H3PO4-promoted cleavage of the Si-O bond of SiF3-OPO(OH)2 by water in aqueous solution (cluster model of phosphosilicate glass), 3 further explicit waters, etchant at 1 mol/L, associative path; LC-ωPBE-D3(BJ)/SMD//B3LYP-D4 (remark: this method missed its lab check; the change with temperature is unreliable); common logarithm of the transition-state theory (TST) rate per bond per second in 1 molar etchant at 80 °C: 5.7; common logarithm of the transition-state theory (TST) rate per bond per second in 1 molar etchant at 160 °C: 6.9
aqueous cleavage of the Si-O bond of Si(OH)3-OB(OH)3⁻ (a cluster model of borosilicate glass) by water (helped by NH3), 3 further explicit waters, etchant at 1 mol/L, associative path; LC-ωPBE-D3(BJ)/SMD//B3LYP-D4 (remark: this method missed its lab check; the change with temperature is unreliable); common logarithm of the transition-state theory (TST) rate per bond per second in 1 molar etchant at 80 °C: 1.5
cleavage of the Ge-H bond of GeH(SiH3)2-H (a cluster model of SiGe) by HF with H3O⁺ in aqueous solution, 3 further explicit waters, etchant at 1 mol/L, its parts already together, direct path with no adduct; ωB97M-V/C-PCM//B3LYP-D4 (remark: this method missed its lab check; the change with temperature is unreliable; ωB97M-V's barriers for Ge and SiGe are far above those from measured etch rates); log10 of the per-bond transition state theory rate in s⁻¹ at 80 °C with 1 M preformed etchant complex: -9.8
the aqueous cleavage of the Ge-Si bond of Ge(SiH3)(OH)2-SiH3 (a cluster model of SiGe) by HF, 4 further explicit waters, etchant at 1 mol/L, direct path with no adduct; r2SCAN-D4/SMD//B3LYP-D4 (remark: this method missed its lab check; the change with temperature is unreliable; ωB97M-V's barriers for Ge and SiGe are far above those from measured etch rates); common logarithm of the transition-state theory (TST) rate per bond per second in 1 molar etchant at 80 °C: -9.4
corner-site SiH-Si bond of a Si10 cluster model of H-terminated Si(111), oxidized in water by a H2O2 + HCl mixture, 3 further explicit waters, etchant at 1 mol/L, its parts already together, one-step oxidation; PBE0-D3(BJ)/SMD//B3LYP-D4 (remark: this method missed its lab check; the change with temperature is unreliable); log10 of the per-bond transition state theory rate in s⁻¹ at 80 °C with 1 M preformed etchant complex: -7.7
H3PO4-promoted hydrolytic Ge-H bond rupture in the Ge(GeH3)3-H germanium cluster in water, 3 further explicit waters, etchant at 1 mol/L, direct path with no adduct; LC-ωPBE-D3(BJ)/SMD//B3LYP-D4 (remark: this method missed its lab check; the change with temperature is unreliable; ωB97M-V's barriers for Ge and SiGe are far above those from measured etch rates); common logarithm of the transition-state theory (TST) rate per bond per second in 1 molar etchant at 80 °C: -12.0; common logarithm of the transition-state theory (TST) rate per bond per second in 1 molar etchant at 160 °C: -9.3
the aqueous cleavage of the In-As bond of In(OH)2(H2O)-AsH2 (a cluster model of InAs) by OH⁻, 1 further explicit water, etchant at 1 mol/L, hydrolysis; r2SCAN-D4/SMD//B3LYP-D4 (remark: this method missed its lab check; the change with temperature is unreliable; the metal has fewer neighbors than in many solids, so may react far more easily than its film; the metal may hold too few waters; with so few waters the barrier may be far off; ωB97M-V's barriers on metals are below measured ones); common logarithm of the transition-state theory (TST) rate per bond per second in 1 molar etchant at 80 °C: -2.5
oxidation by CH3C(O)OOH(aq) of the Si-C bond of the Si(OSiH3)(OH)2-CH3 cluster, a model of low-k organosilicate, 3 further explicit waters, etchant at 1 mol/L, multistep oxidation; PBE0-D3(BJ)/SMD//B3LYP-D4 (remark: this method missed its lab check; the change with temperature is unreliable; B3LYP-D4 and ωB97M-V disagree, so the saddle may be misplaced); common logarithm of the transition-state theory (TST) rate per bond per second in 1 molar etchant at 80 °C: -9.2
aqueous oxidation of the Si-Si bond of SiF3-SiF3 (a cluster model of silicon) by peracetic acid, 3 further explicit waters, etchant at 1 mol/L, multistep oxidation; ωB97M-V/C-PCM//B3LYP-D4 (remark: this method missed its lab check; the change with temperature is unreliable); common logarithm of the transition-state theory (TST) rate per bond per second in 1 molar etchant at 80 °C: 8.6
the aqueous cleavage of the Si-C bond of SiF3-C2H5 (a cluster model of a low-k film, as made or after a plasma) by F⁻, 3 further explicit waters, etchant at 1 mol/L, associative path; PBE0-D3(BJ)/SMD//B3LYP-D4 (remark: this method missed its lab check; the change with temperature is unreliable); common logarithm of the transition-state theory (TST) rate per bond per second in 1 molar etchant at 80 °C: -7.6
aqueous Hf–N bond cleavage by H2O2 (O–O bond intact) in the Hf(OH)3-NHHf(OH)3 cluster model of an oxidized hafnium nitride surface, 3 further explicit waters, etchant at 1 mol/L, a path on which the metal first binds the new group; PBE0-D3(BJ)/SMD//B3LYP-D4 (remark: this method missed its lab check; the metal has fewer neighbors than in many solids, so may react far more easily than its film; the metal may hold too few waters; ωB97M-V's barriers on metals are below measured ones; forms with a further bridge, which can be much lower, were left out); common logarithm of the transition-state theory (TST) rate per bond per second in 1 molar etchant at 25 °C: 1.7
Si–Si bond oxidation in Si(SiH3)3-SiH3 (Si cluster model) by aqueous ClO⁻, 3 further explicit waters, etchant at 1 mol/L, multistep oxidation; ωB97M-V/C-PCM//B3LYP-D4 (remark: this method missed its lab check; the change with temperature is unreliable; only the oxidant's O transfer was searched, and its Cl transfer may be much faster); common logarithm of the transition-state theory (TST) rate per bond per second in 1 molar etchant at 80 °C: 3.6
the aqueous cleavage of the Si-O bond of Si(OH)3-OSiH3 (a cluster model of SiO2) by H3PO4 with H3O⁺, 3 further explicit waters, etchant at 1 mol/L, its parts already together, associative path; PBE0-D3(BJ)/SMD//B3LYP-D4 (remark: this method missed its lab check; the change with temperature is unreliable; a lower path may exist); log10 of the per-bond transition state theory rate in s⁻¹ at 80 °C with 1 M preformed etchant complex: -0.1; log10 of the per-bond transition state theory rate in s⁻¹ at 160 °C with 1 M preformed etchant complex: 0.2
oxidation of the Ge-H bond of GeH2(GeH3)-H (Ge cluster model) by H2O2(aq) with NH3(aq), 3 further explicit waters, etchant at 1 mol/L, its parts already together, one-step oxidation; ωB97M-V/C-PCM//B3LYP-D4 (remark: this method missed its lab check; the change with temperature is unreliable; B3LYP-D4 and ωB97M-V disagree, so the saddle may be misplaced; probably too high, as this functional overestimates saddles with a long O-O bond; ωB97M-V's barriers for Ge and SiGe are far above those from measured etch rates); log10 of the per-bond transition state theory rate in s⁻¹ at 80 °C with 1 M preformed etchant complex: -15.0
Zr–O cleavage reaction Zr(OH)3–OSi(OH)3 + H2O2 in water (zirconium silicate cluster model, O–O bond unbroken), 3 further explicit waters, etchant at 1 mol/L, a path on which the metal first binds the new group; ωB97M-V/C-PCM//B3LYP-D4 (remark: this method missed its lab check; the change with temperature is unreliable; the metal has fewer neighbors than in many solids, so may react far more easily than its film; the metal may hold too few waters; ωB97M-V's barriers on metals are below measured ones; forms with a further bridge, which can be much lower, were left out); common logarithm of the transition-state theory (TST) rate per bond per second in 1 molar etchant at 80 °C: 3.0
aqueous-phase scission of the silicon–nitrogen bond in Si(CH3)(OH)2-NHSiH3 (a molecular model for SiCN) by the H2PO4⁻ ion, 3 further explicit waters, etchant at 1 mol/L, associative path; LC-ωPBE-D3(BJ)/SMD//B3LYP-D4 (remark: this method missed its lab check; the change with temperature is unreliable; ωB97M-V's Si-N barriers are far below those from measured etch rates); common logarithm of the transition-state theory (TST) rate per bond per second in 1 molar etchant at 80 °C: 1.4; common logarithm of the transition-state theory (TST) rate per bond per second in 1 molar etchant at 160 °C: 1.4
aqueous cleavage of the Si-Sb bond of Si(OH)3-SbH2 (a cluster model of antimony-doped silicon) by F⁻, 3 further explicit waters, etchant at 1 mol/L, associative path; LC-ωPBE-D3(BJ)/SMD//B3LYP-D4 (remark: this method missed its lab check; the change with temperature is unreliable); common logarithm of the transition-state theory (TST) rate per bond per second in 1 molar etchant at 80 °C: 4.3
In(OH)F(H2O)-NHIn(OH)2(H2O) + H2O2(aq) In-N bond-cleavage step without O-O scission, on a cluster model of InN, 3 further explicit waters, etchant at 1 mol/L, a path on which the metal first binds the new group; LC-ωPBE-D3(BJ)/SMD//B3LYP-D4 (remark: this method missed its lab check; the change with temperature is unreliable; the metal has fewer neighbors than in many solids, so may react far more easily than its film; the metal may hold too few waters; ωB97M-V's barriers on metals are below measured ones; forms with a further bridge, which can be much lower, were left out); common logarithm of the transition-state theory (TST) rate per bond per second in 1 molar etchant at 80 °C: 2.4
H3PO4-induced splitting of InCl2(H2O)-AsH2 (InAs model cluster) at its In–As bond under aqueous conditions, 3 further explicit waters, etchant at 1 mol/L, a path on which the metal first binds the new group; PBE0-D3(BJ)/SMD//B3LYP-D4 (remark: this method missed its lab check; the change with temperature is unreliable; the metal has fewer neighbors than in many solids, so may react far more easily than its film; the metal may hold too few waters; ωB97M-V's barriers on metals are below measured ones); common logarithm of the transition-state theory (TST) rate per bond per second in 1 molar etchant at 80 °C: 1.4; common logarithm of the transition-state theory (TST) rate per bond per second in 1 molar etchant at 160 °C: 2.5
breaking of the Si–H bond in SiF3-H by aqueous NH2O⁻, 3 further explicit waters, etchant at 1 mol/L, associative path; ωB97M-V/C-PCM//B3LYP-D4 (remark: this method missed its lab check; the change with temperature is unreliable); common logarithm of the transition-state theory (TST) rate per bond per second in 1 molar etchant at 80 °C: 4.2
wet-etch step in which H3PO4(aq) and H3O⁺(aq) together cleave the B-O bond of B(OH)F-OSi(OH)3 (model cluster for borosilicate glass), 3 further explicit waters, etchant at 1 mol/L, its parts already together, associative path; PBE0-D3(BJ)/SMD//B3LYP-D4 (remark: this method missed its lab check; the change with temperature is unreliable); log10 of the per-bond transition state theory rate in s⁻¹ at 80 °C with 1 M preformed etchant complex: 3.4; log10 of the per-bond transition state theory rate in s⁻¹ at 160 °C with 1 M preformed etchant complex: 3.3
aqueous cleavage of the Si-N bond of SiCl(OH)2-NHSiH3 (a cluster model of nitride with leftover Cl) by HF with HCl, 3 further explicit waters, etchant at 1 mol/L, its parts already together, associative path; PBE0-D3(BJ)/SMD//B3LYP-D4 (remark: this method missed its lab check; the change with temperature is unreliable; ωB97M-V's Si-N barriers are far below those from measured etch rates); log10 of the per-bond transition state theory rate in s⁻¹ at 80 °C with 1 M preformed etchant complex: 4.8
the aqueous cleavage of the In-O bond of In(OH)2(H2O)-OZn(OH)(H2O)2 (a cluster model of an oxide of In, Ga, Zn or Sn, such as IGZO or ITO) by acid hydrolysis with H3O⁺, 3 further explicit waters, etchant at 1 mol/L, hydrolysis; LC-ωPBE-D3(BJ)/SMD//B3LYP-D4 (remark: this method missed its lab check; the change with temperature is unreliable; the metal has fewer neighbors than in many solids, so may react far more easily than its film; the metal may hold too few waters; ωB97M-V's barriers on metals are below measured ones; forms with a further bridge, which can be much lower, were left out); common logarithm of the transition-state theory (TST) rate per bond per second in 1 molar etchant at 80 °C: 7.6; common logarithm of the transition-state theory (TST) rate per bond per second in 1 molar etchant at 160 °C: 8.4
aqueous cleavage of the Si-Si bond of Si(OSiH3)2(SiH3)-SiH3 (a cluster model of silicon under its native oxide) by F⁻, 3 further explicit waters, etchant at 1 mol/L, associative path; PBE0-D3(BJ)/SMD//B3LYP-D4 (remark: this method missed its lab check; the change with temperature is unreliable; B3LYP-D4 and ωB97M-V disagree, so the saddle may be misplaced); common logarithm of the transition-state theory (TST) rate per bond per second in 1 molar etchant at 80 °C: 0.6